CsCl-type SmTl (110) surface, 5.5 Å film by GGA-PBEsol (remark: doubtful: the cells may differ in a second way, such as a distortion that only some of them made, so their differences needn't come from the stated change) -> average nearest-neighbor distance ⟨dNN⟩ 3.313 Å, separation of the film's two opposite outermost atomic planes 2.998 Å, shortest interatomic distance 3.313 Å
AuCuIn4 (P4/mmm, #123) by mBEEF -> electronic density of states near the Fermi level (within about 0.4 eV) 0.342 states/eV per atom
YFe6Si6 (10-11) surface (P6/mmm, #191), 7.4 Å film by r²SCAN -> theoretical band gap 0.00 eV
WPt5 (100) surface (Cmmm, #65), 3.9 Å film by r2SCAN+SOC (remark: doubtful: it includes the strain energy of another functional's geometry) -> surface energy 2.17 J/m2
Ti3Nb2Al2C3 (R-3m, #166), neutral C self-interstitial, 40-atom cell, from the pure elements by rMS-RPBEl (remark: doubtful: it includes the strain energy of another functional's geometry) -> energy of formation 1.44 eV
Ca2SnSe4 (Pbam), Br substituting for Se (next to 4 Ca and 1 Sn), 1 in 16 by LDA (remark: doubtful: it includes the strain energy of another functional's geometry) -> substitution energy -1.11 eV
BaRh2Sb (10-10) surface (R-3m, #166), 7.8 Å film by r2SCAN+rVV10 -> work function φ 3.18 eV
MgZn4S4Te (11-20) surface (R3m, #160), 7.9 Å film by PBEsol+D3(BJ) -> surface energy 0.69 J/m2